A lithium–magnesium defect pair (Li<sub>i</sub>–Mg<sub>Si</sub>) in alpha-quartz SiO<sub>2</sub> (charge +1, spin 1, about C2 symmetry, nucleus: Mg with 4 O at 1.87 to 1.96 Å and 1 Li at 2.58 Å, part of the defect, 1.96 Å from the atom with the most spin) was studied in HSE (remark: the ground state is unsure; the isotropic part lacks core polarization), where its isotropic ²⁵Mg hyperfine coupling a equals 3.41 MHz and its axial ²⁵Mg hyperfine coupling b (A∥ = a + 2b) equals -0.13 MHz. A scandium–gallium defect pair (Sc<sub>Mg</sub>–Ga<sub>Mg</sub>) in MgO (charge -1, spin 1/2, about C2v symmetry, nucleus: Mg with 6 O at 2.09 to 2.16 Å, 2.88 Å from the atom with the most spin, mean of 4 alike) was studied in PBEsol on HSE06 geometries (remark: not a gapped ground state in this method; the isotropic part lacks core polarization), where its isotropic ²⁵Mg hyperfine coupling a equals -2.99 MHz and its axial ²⁵Mg hyperfine coupling b (A∥ = a + 2b) equals -0.32 MHz. Within DD-PBE0 on HSE06 geometries, a tantalum–magnesium defect pair (Ta<sub>Hf</sub>–Mg<sub>Hf</sub>) in ordered Hf<sub>0.5</sub>Zr<sub>0.5</sub>O<sub>2</sub> [Pc, no. 7] (polar orthorhombic phase, Hf and Zr in alternate (001) planes, charge -2, spin 1/2, about C1 symmetry, nucleus: Mg with 6 O at 2.07 to 2.30 Å, part of the defect, 3.59 Å from the atom with the most spin) (remark: the isotropic part lacks core polarization) is found to have an isotropic ²⁵Mg hyperfine coupling a of 0.01 MHz and an axial ²⁵Mg hyperfine coupling b (A∥ = a + 2b) of -0.09 MHz. A vacancy–magnesium defect pair (V<sub>N</sub>–Mg<sub>B</sub>) in h-BN [P6<sub>3</sub>/mmc, no. 194] (at the measured lattice, charge +1, spin 1/2, about Cs symmetry, nucleus: Mg with 3 N at 1.98 to 2.19 Å, part of the defect, 1.98 Å from the atom with the most spin) was studied in HSE (remark: the isotropic part lacks core polarization), where its isotropic ²⁵Mg hyperfine coupling a equals 11.4 MHz and its axial ²⁵Mg hyperfine coupling b (A∥ = a + 2b) equals -0.91 MHz. Within PBEsol on HSE06 geometries, a magnesium–beryllium defect pair (Mg<sub>Si</sub>–Be<sub>Si</sub>) in 4H-SiC (4H polytype, charge -1, spin 1/2, on the hexagonal site of Si and the hexagonal site of Si, about C1 symmetry, nucleus: Mg with 4 C at 2.06 to 2.19 Å, part of the defect, 2.17 Å from the atom with the most spin) (remark: may be spin-contaminated; the isotropic part lacks core polarization) is found to have an isotropic ²⁵Mg hyperfine coupling a of 3.36 MHz and an axial ²⁵Mg hyperfine coupling b (A∥ = a + 2b) of 1.46 MHz. A magnesium–magnesium defect pair (Mg<sub>Ga</sub>–Mg<sub>Ga</sub>) in GaN (charge -1, spin 1/2, about Cs symmetry, nucleus: Mg with 4 N at 2.00 to 2.14 Å, part of the defect, 2.14 Å from the atom with the most spin) was studied in PBEsol on HSE06 geometries (remark: the isotropic part lacks core polarization), where its isotropic ²⁵Mg hyperfine coupling a equals 2.81 MHz and its axial ²⁵Mg hyperfine coupling b (A∥ = a + 2b) equals -0.82 MHz. Within HSE, a magnesium–magnesium defect pair (Mg<sub>Hf</sub>–Mg<sub>Hf</sub>) in o-HfO<sub>2</sub> [Pca2<sub>1</sub>, no. 29] (charge -1, spin 1/2, about C1 symmetry, nucleus: Mg with 7 O at 1.95 to 2.35 Å, part of the defect, 2.06 Å from the atom with the most spin) (remark: this charge is never the stable one; the electron may be partly the host's own; the isotropic part lacks core polarization) is found to have an isotropic ²⁵Mg hyperfine coupling a of 1.00 MHz and an axial ²⁵Mg hyperfine coupling b (A∥ = a + 2b) of -0.30 MHz. A magnesium–fluorine defect pair (Mg<sub>Zr</sub>–F<sub>O</sub>) in monoclinic ZrO<sub>2</sub> [P2<sub>1</sub>/c, no. 14] (charge 0, spin 1/2, on the O site with 3 Zr at a mean 2.09 Å, about C1 symmetry, nucleus: Mg with 1 F at 2.06 Å and 6 O at 2.14 to 2.45 Å, part of the defect, 2.18 Å from the atom with the most spin) was studied in r2SCAN on HSE06 geometries (remark: this charge is never the stable one; the isotropic part lacks core polarization), where its isotropic ²⁵Mg hyperfine coupling a equals 2.13 MHz and its axial ²⁵Mg hyperfine coupling b (A∥ = a + 2b) equals -0.22 MHz. C on O's site next to Mg on Ga's site in β-Ga2O3 [C2/m] (charge +2, spin 1/2, on the O site with 3 Ga at a mean 1.91 Å and the Ga site with 6 O at a mean 2.00 Å, about C1 symmetry, nucleus: Mg with 5 O at 1.95 to 2.11 Å, part of the defect, 3.64 Å from the atom with the most spin) was studied in DD-PBE0 on HSE06 geometries (remark: the isotropic part lacks core polarization), where its isotropic ²⁵Mg hyperfine coupling a equals -0.02 MHz and its axial ²⁵Mg hyperfine coupling b (A∥ = a + 2b) equals -0.14 MHz. Within r2SCAN on HSE06 geometries, a magnesium–carbon defect pair (Mg<sub>Al</sub>–C<sub>Al</sub>) in alpha-Al<sub>2</sub>O<sub>3</sub> [R-3c, no. 167] (charge -1, spin 1/2, about C1 symmetry, nucleus: Mg with 6 O at 1.94 to 2.10 Å, part of the defect, 2.96 Å from the atom with the most spin) (remark: the isotropic part lacks core polarization) is found to have an isotropic ²⁵Mg hyperfine coupling a of -0.50 MHz and an axial ²⁵Mg hyperfine coupling b (A∥ = a + 2b) of -0.18 MHz.